Relaxed structures from a DFT study of the etch step *GaCl2 + HCl(g) → *GaCl2-Cl + H (on 1 O), where Cl is shared with Ga (HCl splitting its H-Cl bond; once the site has reacted with 2 HCl) on bare β-Ga2O3(010)

They can include metastable forms, forms that only their symmetry keeps from distorting, and reference structures, such as a clean host or a free molecule. Many lattices were held, and may come from another functional. Learned potentials proposed many of the starting structures, and made any amorphous part.

A slab (1 Cl, 48 Ga, 1 H and 72 O atoms), relaxed in r2SCAN+rVV10 with the first 40 atoms held:
122
Lattice="11.595 0 0 -2.9132 11.8541 0 0 0 22.5" pbc="T T F"
O 1.456 0.069 6.014
O 7.253 0.069 6.014
O 1.499 3.641 6.036
O 7.296 3.641 6.036
O 4.134 3.983 6
O 9.931 3.983 6
O -1.263 7.878 6
O 4.535 7.878 6
O 1.372 8.219 6.035
O 7.17 8.219 6.035
O 1.416 11.791 6.014
O 7.213 11.791 6.014
Ga 1.415 1.8 6.404
Ga 7.213 1.8 6.404
Ga -0.049 4.481 6.366
Ga 5.748 4.481 6.366
Ga 2.92 7.38 6.366
Ga 8.718 7.38 6.366
Ga 1.456 10.06 6.404
Ga 7.253 10.06 6.404
Ga 4.34 0.983 7.488
Ga 10.137 0.983 7.488
Ga 3.006 4.064 7.471
Ga 8.803 4.064 7.471
Ga -0.135 7.796 7.471
Ga 5.663 7.796 7.471
Ga -1.469 10.877 7.488
Ga 4.329 10.877 7.488
O 0.099 5.854 7.574
O 5.896 5.854 7.574
O 2.772 6.006 7.574
O 8.57 6.006 7.574
O 0.068 2.008 7.723
O 5.866 2.008 7.723
O 2.818 2.07 7.684
O 8.616 2.07 7.684
O 0.053 9.79 7.684
O 5.85 9.79 7.684
O 2.803 9.852 7.723
O 8.6 9.852 7.723
O 4.303 0.031 9.133
O 7.296 0.002 9.096
O 10.085 0.006 9.097
O 1.569 3.876 9.12
O 7.361 3.872 9.14
O 4.19 4.064 9.054
O 9.988 4.052 9.061
O -1.314 7.794 9.067
O 4.489 7.804 9.063
O 1.302 7.986 9.12
O 7.115 7.989 9.136
O -1.419 11.844 9.103
Ga 7.109 1.904 9.236
Ga 0.013 4.914 9.197
Ga 5.802 4.922 9.197
Ga 8.665 6.935 9.205
Ga 2.864 6.957 9.195
Ga 1.537 9.972 9.248
Ga 1.339 1.899 9.252
Ga 7.353 9.957 9.255
Ga 10.138 0.997 10.623
Ga 3.002 4.031 10.552
Ga 8.813 4.017 10.556
Ga -0.12 7.826 10.561
Ga 5.672 7.852 10.561
Ga 4.342 10.844 10.61
Ga -1.437 10.857 10.64
Ga 4.31 1.007 10.706
O 2.764 2.05 10.677
O 8.562 2.039 10.693
O 0.02 5.912 10.718
O 2.84 5.946 10.705
O 5.867 5.949 10.701
O 8.639 5.918 10.722
O 0.114 9.806 10.686
O 5.906 9.815 10.689
O 2.739 9.965 10.737
O 0.153 1.859 10.755
O 5.942 1.859 10.754
O 8.528 10.015 10.764
O 4.281 3.961 12.03
O 7.297 3.848 12.137
O 1.524 3.879 12.098
O 10.055 3.889 12.102
O -1.382 7.931 12.081
O 4.434 7.931 12.101
O 1.356 7.962 12.104
O 7.182 8 12.131
Ga 7.145 1.86 12.249
O 4.288 0.035 12.305
O 10.008 0.081 12.257
Ga -0.004 4.936 12.327
Ga 5.788 4.974 12.296
Ga 2.897 6.9 12.328
Ga 8.696 6.907 12.323
Ga 1.559 9.95 12.334
O -1.328 11.79 12.267
O 4.417 11.773 12.258
Ga 1.351 1.888 12.355
Ga 7.383 9.99 12.368
Ga 2.963 4.108 13.374
Ga 8.706 4.138 13.404
Ga -0.04 7.704 13.408
Ga 5.788 7.708 13.42
Ga 4.312 10.327 13.41
Ga 10.157 1.472 13.45
Ga -1.465 10.435 13.51
O 5.871 1.948 13.749
O 2.844 2.284 13.672
O 0.171 1.997 13.81
O 8.558 2.276 13.802
O 2.901 5.841 13.799
O 8.678 5.867 13.813
O -0.006 5.972 13.813
O 5.832 5.972 13.81
O 0.068 9.536 13.773
O 5.885 9.554 13.796
O 2.718 9.773 13.78
O 8.505 9.926 13.847
Ga 4.196 1.058 13.852
H 6.365 1.96 14.579
Cl 4.013 0.116 15.76

A slab (2 Cl, 48 Ga, 2 H and 72 O atoms), relaxed in r2SCAN+rVV10 with the first 40 atoms held:
124
Lattice="11.595 0 0 -2.9132 11.8541 0 0 0 22.5" pbc="T T F"
O 1.456 0.069 6.014
O 7.253 0.069 6.014
O 1.499 3.641 6.036
O 7.296 3.641 6.036
O 4.134 3.983 6
O 9.931 3.983 6
O -1.263 7.878 6
O 4.535 7.878 6
O 1.372 8.219 6.035
O 7.17 8.219 6.035
O 1.416 11.791 6.014
O 7.213 11.791 6.014
Ga 1.415 1.8 6.404
Ga 7.213 1.8 6.404
Ga -0.049 4.481 6.366
Ga 5.748 4.481 6.366
Ga 2.92 7.38 6.366
Ga 8.718 7.38 6.366
Ga 1.456 10.06 6.404
Ga 7.253 10.06 6.404
Ga 4.34 0.983 7.488
Ga 10.137 0.983 7.488
Ga 3.006 4.064 7.471
Ga 8.803 4.064 7.471
Ga -0.135 7.796 7.471
Ga 5.663 7.796 7.471
Ga -1.469 10.877 7.488
Ga 4.329 10.877 7.488
O 0.099 5.854 7.574
O 5.896 5.854 7.574
O 2.772 6.006 7.574
O 8.57 6.006 7.574
O 0.068 2.008 7.723
O 5.866 2.008 7.723
O 2.818 2.07 7.684
O 8.616 2.07 7.684
O 0.053 9.79 7.684
O 5.85 9.79 7.684
O 2.803 9.852 7.723
O 8.6 9.852 7.723
O 4.477 7.77 9.05
O 1.512 0.003 9.088
O 4.311 0.021 9.115
O 7.275 0.017 9.088
O 1.586 3.896 9.096
O 4.172 4.108 9.133
O 9.971 4.09 9.064
O -1.325 7.769 9.083
O 1.298 7.965 9.123
O 7.177 11.848 9.102
Ga 1.355 1.92 9.197
O 7.357 3.905 9.164
Ga 0.019 4.894 9.17
Ga 5.794 4.953 9.235
Ga 2.848 6.928 9.195
Ga 8.66 6.897 9.231
O 7.127 7.967 9.161
Ga 1.558 9.955 9.229
Ga 7.115 1.927 9.258
Ga 7.383 9.946 9.293
Ga 5.638 7.878 10.53
Ga 10.084 0.999 10.624
Ga 4.327 1.063 10.641
O 0.07 1.946 10.622
O 2.78 2.095 10.64
Ga 8.826 4.008 10.583
Ga -0.144 7.799 10.571
O 0.136 9.748 10.638
O 5.92 9.775 10.611
Ga 4.381 10.808 10.566
Ga -1.37 10.859 10.624
O 8.55 2.064 10.685
Ga 2.985 4.064 10.677
O 0.098 5.908 10.685
O 2.791 9.888 10.706
O 5.924 1.954 10.753
O 8.638 5.919 10.789
O 2.898 5.986 10.753
O 5.881 5.98 10.775
O 8.615 9.994 10.78
O 1.625 0.095 12.102
Ga 1.268 1.964 12.095
O 1.599 3.83 12.079
O 10.11 3.884 12.082
O 1.354 11.837 12.109
O 4.286 4.031 12.222
Ga 0.084 4.857 12.216
O -1.242 7.79 12.182
O 1.478 8.008 12.236
O 4.518 8.055 12.159
Ga 1.524 9.948 12.199
O 4.509 11.793 12.155
O 10.111 0.077 12.263
O 7.328 3.812 12.271
Ga 3.013 6.961 12.326
Ga 7.014 1.857 12.36
Ga 5.876 5.005 12.404
Ga 8.779 6.856 12.428
O 7.426 8.161 12.377
Ga 7.781 10.078 12.529
H 3.729 4.409 12.949
Ga 10.353 1.402 13.532
Ga 8.819 4.044 13.477
Ga 0.062 7.849 13.544
Ga 5.908 7.844 13.46
Ga 4.437 10.5 13.454
O 0.117 9.733 13.556
O 0.204 5.922 13.716
Ga -1.146 11.057 13.735
Ga 4.808 0.357 13.843
O 0.433 1.898 13.774
O 3.113 5.919 13.79
O 5.989 6.105 13.827
O 5.945 1.716 13.86
O 8.797 2.234 13.903
O 8.869 5.778 13.886
O 2.691 10.442 13.88
O 5.918 9.65 13.954
O 8.807 10.391 14.015
O 3.064 0.349 14.674
Ga 1.684 5.687 14.849
H 2.727 1.197 15
Cl 1.084 7.739 15.723
Cl 1.705 4.079 16.234

A slab (2 Cl, 48 Ga, 2 H and 72 O atoms), relaxed in r2SCAN+rVV10 with the first 40 atoms held:
124
Lattice="11.595 0 0 -2.9132 11.8541 0 0 0 25" pbc="T T F"
O 1.456 0.069 6.014
O 7.253 0.069 6.014
O 1.499 3.641 6.036
O 7.296 3.641 6.036
O 4.134 3.983 6
O 9.931 3.983 6
O -1.263 7.878 6.001
O 4.535 7.878 6.001
O 1.372 8.219 6.035
O 7.17 8.219 6.035
O 1.416 11.791 6.014
O 7.213 11.791 6.014
Ga 1.415 1.8 6.404
Ga 7.213 1.8 6.404
Ga -0.049 4.481 6.366
Ga 5.748 4.481 6.366
Ga 2.92 7.38 6.366
Ga 8.718 7.38 6.366
Ga 1.456 10.06 6.404
Ga 7.253 10.06 6.404
Ga 4.34 0.983 7.488
Ga 10.137 0.983 7.488
Ga 3.006 4.064 7.471
Ga 8.803 4.064 7.471
Ga -0.135 7.796 7.471
Ga 5.663 7.796 7.471
Ga -1.469 10.877 7.488
Ga 4.329 10.877 7.488
O 0.099 5.854 7.574
O 5.896 5.854 7.574
O 2.772 6.006 7.574
O 8.57 6.006 7.574
O 0.068 2.008 7.723
O 5.866 2.008 7.723
O 2.818 2.07 7.684
O 8.616 2.07 7.684
O 0.053 9.79 7.684
O 5.85 9.79 7.684
O 2.803 9.852 7.723
O 8.6 9.852 7.723
O 1.512 0.003 9.087
O 4.31 0.019 9.114
O 7.275 0.018 9.088
O 1.586 3.896 9.095
O 4.172 4.109 9.132
O 9.972 4.089 9.063
O -1.324 7.768 9.083
O 4.478 7.769 9.051
O 1.298 7.963 9.121
O 7.176 11.848 9.101
Ga 1.356 1.92 9.195
O 7.356 3.905 9.163
Ga 0.019 4.895 9.169
Ga 5.794 4.955 9.235
Ga 2.849 6.928 9.195
Ga 8.66 6.898 9.23
O 7.126 7.967 9.16
Ga 1.557 9.954 9.227
Ga 7.115 1.928 9.258
Ga 7.38 9.945 9.29
Ga 5.639 7.879 10.534
Ga 10.084 0.998 10.622
Ga 4.326 1.06 10.64
O 0.07 1.947 10.62
O 2.78 2.093 10.64
Ga 8.827 4.006 10.581
Ga -0.143 7.797 10.57
O 0.135 9.747 10.636
O 5.919 9.777 10.612
Ga 4.38 10.811 10.567
Ga -1.372 10.857 10.621
O 8.55 2.063 10.683
Ga 2.985 4.063 10.676
O 0.096 5.906 10.686
O 2.79 9.89 10.706
O 5.922 1.952 10.752
O 8.638 5.917 10.786
O 2.897 5.986 10.752
O 5.88 5.98 10.776
O 8.612 9.994 10.777
O 1.623 0.092 12.099
Ga 1.27 1.961 12.092
O 1.601 3.828 12.078
O 10.11 3.88 12.083
O 1.351 11.836 12.108
O 4.287 4.029 12.22
Ga 0.084 4.853 12.216
O -1.245 7.79 12.179
O 1.474 8.007 12.232
O 4.515 8.055 12.159
Ga 1.52 9.948 12.198
O 4.506 11.793 12.158
O 10.11 0.081 12.264
O 7.326 3.81 12.272
Ga 3.01 6.962 12.325
Ga 7.007 1.857 12.36
Ga 5.875 5.006 12.405
Ga 8.776 6.857 12.422
O 7.418 8.158 12.371
Ga 7.776 10.078 12.525
H 3.729 4.403 12.948
Ga 10.352 1.412 13.528
Ga 8.816 4.045 13.477
Ga 0.058 7.848 13.541
Ga 5.905 7.842 13.462
Ga 4.432 10.497 13.457
O 0.114 9.731 13.554
O 0.204 5.921 13.715
Ga -1.151 11.053 13.731
Ga 4.804 0.356 13.843
O 0.435 1.896 13.772
O 3.113 5.921 13.791
O 5.986 6.104 13.83
O 5.938 1.718 13.859
O 8.797 2.238 13.912
O 8.866 5.78 13.881
O 2.687 10.442 13.88
O 5.915 9.648 13.955
O 8.805 10.381 14.01
O 3.058 0.347 14.67
Ga 1.684 5.689 14.85
H 2.72 1.197 14.991
Cl 1.086 7.745 15.717
Cl 1.708 4.085 16.239

A slab (3 Cl, 48 Ga, 3 H and 72 O atoms), relaxed in r2SCAN+rVV10 with the first 40 atoms held:
126
Lattice="11.595 0 0 -2.9132 11.8541 0 0 0 25" pbc="T T F"
O 1.456 0.069 6.014
O 7.253 0.069 6.014
O 1.499 3.641 6.036
O 7.296 3.641 6.036
O 4.134 3.983 6
O 9.931 3.983 6
O -1.263 7.878 6.001
O 4.535 7.878 6.001
O 1.372 8.219 6.035
O 7.17 8.219 6.035
O 1.416 11.791 6.014
O 7.213 11.791 6.014
Ga 1.415 1.8 6.404
Ga 7.213 1.8 6.404
Ga -0.049 4.481 6.366
Ga 5.748 4.481 6.366
Ga 2.92 7.38 6.366
Ga 8.718 7.38 6.366
Ga 1.456 10.06 6.404
Ga 7.253 10.06 6.404
Ga 4.34 0.983 7.488
Ga 10.137 0.983 7.488
Ga 3.006 4.064 7.471
Ga 8.803 4.064 7.471
Ga -0.135 7.796 7.471
Ga 5.663 7.796 7.471
Ga -1.469 10.877 7.488
Ga 4.329 10.877 7.488
O 0.099 5.854 7.574
O 5.896 5.854 7.574
O 2.772 6.006 7.574
O 8.57 6.006 7.574
O 0.068 2.008 7.723
O 5.866 2.008 7.723
O 2.818 2.07 7.684
O 8.616 2.07 7.684
O 0.053 9.79 7.684
O 5.85 9.79 7.684
O 2.803 9.852 7.723
O 8.6 9.852 7.723
O 4.309 0.01 9.108
O 7.271 0.021 9.083
O 10.095 -0.001 9.108
O 1.592 3.9 9.083
O 7.37 3.917 9.145
O 4.173 4.112 9.116
O 9.979 4.099 9.063
O -1.321 7.767 9.086
O 4.505 7.752 9.08
O 1.307 7.96 9.129
O -1.417 11.834 9.102
Ga 1.358 1.903 9.19
Ga 7.133 1.934 9.238
Ga 0.028 4.899 9.17
Ga 5.798 4.946 9.209
Ga 2.865 6.93 9.202
Ga 8.662 6.895 9.235
O 7.133 7.964 9.189
Ga 1.556 9.946 9.234
Ga 7.379 9.945 9.307
Ga 10.097 1.033 10.617
Ga 4.322 1.064 10.621
O 0.082 1.984 10.607
O 2.777 2.089 10.613
Ga 8.845 4.022 10.587
Ga 2.966 4.06 10.637
Ga -0.146 7.794 10.574
Ga 5.658 7.872 10.594
O 5.914 9.773 10.609
Ga -1.4 10.822 10.639
Ga 4.387 10.806 10.559
O 5.897 2.007 10.702
O 8.556 2.089 10.655
O 0.116 5.909 10.688
O 0.135 9.734 10.652
O 2.801 9.878 10.711
O 5.907 5.949 10.761
O 8.655 5.929 10.803
O 2.919 5.985 10.764
O 8.578 9.964 10.831
O 7.418 0.014 12.093
O 1.658 0.095 12.08
Ga 1.286 1.958 12.078
O 1.62 3.832 12.063
O 10.122 3.898 12.1
O 1.391 11.85 12.096
O 4.287 3.947 12.166
Ga 0.107 4.855 12.219
O -1.224 7.767 12.208
O 4.582 7.984 12.223
Ga 1.558 9.958 12.213
O 10.165 0.17 12.255
Ga 6.978 1.868 12.286
O 7.375 3.787 12.255
Ga 5.887 4.889 12.28
Ga 3.047 6.955 12.345
O 1.524 8.01 12.279
Ga 8.776 6.864 12.455
O 7.366 8.077 12.527
Ga 7.692 10.11 12.582
H 3.723 4.304 12.894
Ga 8.849 4.029 13.518
Ga 4.481 10.677 13.493
Ga 10.412 1.444 13.56
Ga 0.09 7.858 13.559
O 0.157 9.747 13.561
O 0.242 5.915 13.722
Ga 5.853 7.951 13.684
O 6.062 9.918 13.663
Ga -1.128 11.064 13.718
Ga 4.811 0.407 13.835
O 5.956 1.769 13.82
O 0.507 1.914 13.777
O 3.16 5.846 13.79
O 5.812 5.951 13.788
O 8.755 5.764 13.901
O 2.743 10.526 13.9
O 8.882 2.267 14.023
O 8.836 10.402 14.001
H 4.9 5.835 14.158
O 3.072 0.383 14.65
Ga 1.712 5.685 14.869
H 2.708 1.228 14.957
Cl 4.874 8.082 15.644
Cl 1.106 7.729 15.723
Cl 1.768 4.078 16.252

A slab (3 Cl, 48 Ga, 3 H and 72 O atoms), relaxed in r2SCAN+rVV10 with the first 40 atoms held:
126
Lattice="11.595 0 0 -2.9132 11.8541 0 0 0 25" pbc="T T F"
O 1.456 0.069 6.014
O 7.253 0.069 6.014
O 1.499 3.641 6.036
O 7.296 3.641 6.036
O 4.134 3.983 6
O 9.931 3.983 6
O -1.263 7.878 6.001
O 4.535 7.878 6.001
O 1.372 8.219 6.035
O 7.17 8.219 6.035
O 1.416 11.791 6.014
O 7.213 11.791 6.014
Ga 1.415 1.8 6.404
Ga 7.213 1.8 6.404
Ga -0.049 4.481 6.366
Ga 5.748 4.481 6.366
Ga 2.92 7.38 6.366
Ga 8.718 7.38 6.366
Ga 1.456 10.06 6.404
Ga 7.253 10.06 6.404
Ga 4.34 0.983 7.488
Ga 10.137 0.983 7.488
Ga 3.006 4.064 7.471
Ga 8.803 4.064 7.471
Ga -0.135 7.796 7.471
Ga 5.663 7.796 7.471
Ga -1.469 10.877 7.488
Ga 4.329 10.877 7.488
O 0.099 5.854 7.574
O 5.896 5.854 7.574
O 2.772 6.006 7.574
O 8.57 6.006 7.574
O 0.068 2.008 7.723
O 5.866 2.008 7.723
O 2.818 2.07 7.684
O 8.616 2.07 7.684
O 0.053 9.79 7.684
O 5.85 9.79 7.684
O 2.803 9.852 7.723
O 8.6 9.852 7.723
O 4.458 7.77 9.044
O 1.502 0.013 9.085
O 4.301 0.006 9.099
O 1.593 3.912 9.093
O 4.161 4.141 9.14
O 9.961 4.116 9.068
O -1.323 7.754 9.079
O 1.3 7.964 9.138
O 4.38 11.842 9.11
O 7.194 11.841 9.081
Ga 1.368 1.937 9.193
O 7.347 3.911 9.161
Ga 0.02 4.9 9.182
Ga 5.794 4.96 9.241
Ga 2.834 6.911 9.193
Ga 8.657 6.9 9.238
O 7.11 7.964 9.155
Ga 1.562 9.942 9.235
Ga 7.126 1.917 9.25
Ga 7.375 9.942 9.273
Ga 5.608 7.878 10.516
Ga 4.324 1.062 10.607
Ga 10.086 1.053 10.562
O 0.057 2.006 10.582
O 2.783 2.111 10.643
Ga 8.817 4.039 10.589
Ga -0.176 7.795 10.597
O 0.11 9.745 10.625
O 5.934 9.76 10.637
Ga 4.368 10.794 10.611
Ga -1.378 10.869 10.615
O 5.953 1.877 10.736
O 8.551 2.081 10.655
Ga 3.001 4.073 10.712
O 0.149 5.923 10.691
O 2.758 9.891 10.745
O 8.591 5.945 10.808
O 2.926 6.01 10.786
O 5.878 5.999 10.794
O 8.646 9.911 10.751
O 10.153 3.963 12.045
O 4.171 0.004 12.08
O 1.517 0.132 12.069
Ga 1.194 2.025 12.09
O 1.622 3.868 12.097
O 4.436 3.966 12.115
O 7.074 11.848 12.067
O 7.371 3.76 12.237
O -1.283 7.74 12.156
O 4.493 8.11 12.151
Ga 1.393 9.979 12.214
O 4.425 11.732 12.233
Ga 7.077 1.805 12.346
Ga 0.12 4.927 12.264
Ga 2.93 7.109 12.263
Ga 5.973 4.997 12.391
O 1.374 8.068 12.352
Ga 7.717 10.086 12.402
Ga 8.773 6.81 12.509
O 7.419 8.183 12.547
H 4.558 3.148 12.643
Ga 8.907 3.853 13.445
Ga 5.84 7.882 13.514
O -0.069 9.852 13.506
Ga 10.45 0.948 13.598
Ga 4.279 10.462 13.554
O 0.344 1.941 13.735
O 5.724 1.893 13.659
O 8.858 2.008 13.744
Ga -0.228 7.956 13.729
Ga 4.695 0.437 13.802
O 8.631 5.586 13.846
O 0.265 5.998 13.772
O 3.124 6.086 13.799
O 5.665 6.103 13.824
Ga -1.285 11.199 13.76
H 4.11 5.942 13.999
O 2.532 10.54 13.953
O 8.466 10.96 13.976
O 5.698 9.597 14.166
O 2.95 0.495 14.641
H 2.616 1.357 14.935
Ga 1.676 5.816 14.955
Cl -1.864 8.099 15.22
Cl 1.524 7.828 15.824
Cl 1.938 4.063 16.126

A slab (3 Cl, 48 Ga, 3 H and 72 O atoms), relaxed in r2SCAN+rVV10 with the first 40 atoms held:
126
Lattice="11.595 0 0 -2.9132 11.8541 0 0 0 25" pbc="T T F"
O 1.456 0.069 6.014
O 7.253 0.069 6.014
O 1.499 3.641 6.036
O 7.296 3.641 6.036
O 4.134 3.983 6
O 9.931 3.983 6
O -1.263 7.878 6.001
O 4.535 7.878 6.001
O 1.372 8.219 6.035
O 7.17 8.219 6.035
O 1.416 11.791 6.014
O 7.213 11.791 6.014
Ga 1.415 1.8 6.404
Ga 7.213 1.8 6.404
Ga -0.049 4.481 6.366
Ga 5.748 4.481 6.366
Ga 2.92 7.38 6.366
Ga 8.718 7.38 6.366
Ga 1.456 10.06 6.404
Ga 7.253 10.06 6.404
Ga 4.34 0.983 7.488
Ga 10.137 0.983 7.488
Ga 3.006 4.064 7.471
Ga 8.803 4.064 7.471
Ga -0.135 7.796 7.471
Ga 5.663 7.796 7.471
Ga -1.469 10.877 7.488
Ga 4.329 10.877 7.488
O 0.099 5.854 7.574
O 5.896 5.854 7.574
O 2.772 6.006 7.574
O 8.57 6.006 7.574
O 0.068 2.008 7.723
O 5.866 2.008 7.723
O 2.818 2.07 7.684
O 8.616 2.07 7.684
O 0.053 9.79 7.684
O 5.85 9.79 7.684
O 2.803 9.852 7.723
O 8.6 9.852 7.723
O 4.305 0.006 9.108
O 7.275 0.009 9.088
O 10.106 0.001 9.11
O 1.604 3.911 9.077
O 7.376 3.92 9.144
O 4.177 4.13 9.119
O 9.977 4.113 9.062
O -1.34 7.772 9.083
O 4.485 7.751 9.069
O 1.295 7.964 9.124
O -1.417 11.832 9.097
Ga 1.367 1.91 9.184
Ga 7.144 1.931 9.228
Ga 0.032 4.896 9.169
Ga 5.81 4.945 9.215
Ga 2.844 6.926 9.203
Ga 8.652 6.884 9.246
O 7.12 7.954 9.185
Ga 1.563 9.941 9.238
Ga 7.382 9.945 9.31
Ga 4.319 1.068 10.613
Ga 10.111 1.07 10.61
O 0.1 2.009 10.593
O 2.793 2.113 10.607
O 8.552 2.09 10.636
Ga 8.859 4.027 10.603
Ga 2.994 4.088 10.648
Ga -0.181 7.798 10.57
Ga 5.629 7.843 10.564
O 5.93 9.743 10.629
Ga -1.409 10.804 10.622
Ga 4.393 10.78 10.558
O 5.893 2.015 10.681
O 0.148 5.934 10.669
O 0.136 9.724 10.661
O 2.79 9.88 10.725
O 5.933 5.932 10.781
O 8.644 5.936 10.827
O 2.934 6.019 10.784
O 8.593 9.904 10.84
O 1.668 0.1 12.018
O 10.186 3.911 12.029
O 4.304 0.028 12.11
Ga 1.314 1.994 12.052
O 1.653 3.868 12.056
O 4.485 11.846 12.081
O 10.139 0.126 12.162
Ga 6.987 1.844 12.234
O 4.339 3.959 12.174
Ga 0.139 4.89 12.207
O -1.212 7.729 12.229
O 4.634 7.972 12.228
Ga 1.509 9.994 12.231
O 7.454 3.725 12.305
Ga 5.975 4.858 12.312
Ga 3.066 6.989 12.368
O 1.554 8.072 12.369
Ga 8.814 6.779 12.531
Ga 7.625 10.127 12.543
O 7.508 8.116 12.745
H 3.779 4.324 12.9
Ga 9.048 3.831 13.544
Ga 4.445 10.696 13.511
Ga 0.086 7.894 13.586
O 0.003 9.807 13.56
Ga 10.688 0.996 13.729
O 0.278 5.936 13.718
Ga 5.881 7.956 13.714
O 6.03 9.935 13.669
Ga -1.164 11.252 13.734
Ga 4.829 0.446 13.845
O 6.042 1.747 13.822
O 0.712 1.818 13.786
O 3.193 5.872 13.805
O 5.858 5.955 13.795
O 8.834 5.591 13.903
O 2.702 10.539 13.917
O 8.623 10.963 14.04
O 9.245 2.107 14.095
H 4.939 5.835 14.15
O 3.104 0.469 14.67
H 2.727 1.34 14.882
Ga 1.736 5.708 14.87
Cl 1.082 7.762 15.728
Cl 4.869 8.088 15.655
Cl 1.795 4.126 16.278
